DFT results

At the r²SCAN level, the (100) tetragonal ThPt2Si2 surface (space group P4/nmm, tetragonal) (6.4 Å thick film) shows a work function Φ of 4.2 eV.

At the rSCAN level, a neutral N vacancy in rhombohedral HfTaCN (space group R3m, rhombohedral) (28-atom supercell) shows a near-Fermi-level density of states (DOS, window half-width ≈ 0.4 eV) of 0.312 states/eV per atom.

According to PBEsol, the (11-20) hexagonal NaBeAs surface (space group P63/mmc, hexagonal) (3.8 Å thick film) has an ionisation energy of 4.3 eV.

At the LDA level, the (11-20) surface of PbSnSSe (space group R3m) (8.5 Å film) shows an EA of 3.7 eV.

At the PBE level, the (110) C11b WSi2 surface (6.8 Å thick film) (remark: doubtful: it includes the strain energy of another functional's geometry) shows a surface energy of 2.3 J/m^2.

According to PBE, a neutral Ga vacancy (site 3 of 4) in triclinic ordered Ga0.8Al0.2P0.2As0.8 (space group P1, triclinic) (30-atom host supercell, chemical potentials taken from the elemental phases) (remark: doubtful) has a defect formation energy of 3.1 eV.

At the PBEsol level, the (110) tetragonal YPaO4 surface (space group I41/amd, tetragonal) (7.5 Å thick film) shows an ionisation energy of 5.0 eV.

According to PBEsol, the (001) orthorhombic HfGe2 surface (space group Cmcm, orthorhombic) (9.4 Å thick film) has a surface energy of 1.4 J/m^2.